Calculations on trigonal ScSnGeSbSe5 [P3m1, No. 156] (+2% biaxial strain in the (0001) plane, other dimensions held) with r2SCAN (remark: doubtful: it includes the strain energy of another functional's geometry) yield an energy relative to the unstrained structure of 16.94 meV per atom.
Calculations on rhombohedral ZnIn2SiO6 [R-3, No. 148] (+3% biaxial strain in the (0001) plane) with PBE yield an energy relative to the unstrained structure of 21.93 meV per atom and an average in-plane stress (tensile positive) of 10.63 GPa.
With MACE-MPA-0+D3(BJ) (machine-learned potential), we obtain for monoclinic LiBiHf2O6 [C2/m, No. 12] (+1.6% biaxial strain in the (001) plane, other dimensions held) an energy relative to the unstrained structure of 3.768 meV per atom and an average in-plane stress (tensile positive) of 2.379 GPa.
With PET-OMAD-S (machine-learned potential), we obtain for monoclinic SnGe4Te5 [Cm, No. 8] (-1.2% uniaxial strain along [100]) an energy relative to the unstrained structure of 0.372 meV per atom and a uniaxial stress σ (positive in tension) of -0.353 GPa.
Calculations on tetragonal MnCo4Ni3 [P-4m2, No. 115] (-3% biaxial strain in the (100) plane) with PET-OMat-S (machine-learned potential) yield an energy relative to the unstrained structure of 16.39 meV per atom and an average in-plane stress (tensile positive) of -8.688 GPa.
With PET-MAD-S 1.6 (machine-learned potential), we obtain for Ni2Cu3 [C2/m] (+1.5% biaxial strain in the (100) plane) an energy relative to the unstrained structure of 4.145 meV per atom and an average in-plane stress (tensile positive) of 3.985 GPa.
Calculations on stannite Cu2HgSiTe4 [I-42m, No. 121] (+0.75% uniaxial strain along [110]) with PBE yield an energy relative to the unstrained structure of 0.173 meV per atom.
Calculations on monoclinic SiGe5N8 [Pm, No. 6] (-0.5% uniaxial strain along [010]) with PBEsol yield an energy relative to the unstrained structure of 0.402 meV per atom and a uniaxial stress σ (positive in tension) of -1.974 GPa.
Calculations on monoclinic WMo2S6 [Cm, No. 8] (-1.5% uniaxial strain along [010]) with optB88-vdW yield an energy relative to the unstrained structure of 2.772 meV per atom and a uniaxial stress σ (positive in tension) of -3.261 GPa.
With LDA, we obtain for trigonal WSSe [P-3m1, No. 164] (+4.5% shear strain between [1-100] and [11-20]) an energy relative to the unstrained structure of 10.93 meV per atom and a shear stress of 4.245 GPa.
Calculations on orthorhombic TiTaSiGe [Pmmm, No. 47] (-4.5% biaxial strain in the (001) plane) with PET-OMat-S (machine-learned potential) yield an energy relative to the unstrained structure of 31.84 meV per atom and an average in-plane stress (tensile positive) of -7.514 GPa.
Calculations on wurtzite GaAs (+2.25% shear strain between [11-20] and [1-100]) with GFN1-xTB (tight binding) yield an energy relative to the unstrained structure of 1.135 meV per atom and a shear stress of 0.680 GPa.
With MACE-MPA-0 (machine-learned potential), we obtain for tetragonal Cr6RuIrN2 [P4/mmm, No. 123] (+3% biaxial strain in the (001) plane) an energy relative to the unstrained structure of 24.34 meV per atom and an average in-plane stress (tensile positive) of 10.64 GPa.
With SevenNet-0 (machine-learned potential), we obtain for orthorhombic NbWO5 [Amm2, No. 38] (+2.4% biaxial strain in the (001) plane, other dimensions held) an energy relative to the unstrained structure of 21.99 meV per atom and an average in-plane stress (tensile positive) of 9.742 GPa.
Calculations on monoclinic AlBNSb [Cm, No. 8] (-0.75% uniaxial strain along [010]) with SevenNet-0 (machine-learned potential) yield an energy relative to the unstrained structure of 0.389 meV per atom and a uniaxial stress σ (positive in tension) of -1.009 GPa.
Calculations on Ge2Sc2Te5 [P-3m1] (+2% biaxial strain in the (0001) plane, other dimensions held) with LDA yield an energy relative to the unstrained structure of 6.667 meV per atom and an average in-plane stress (tensile positive) of 1.990 GPa.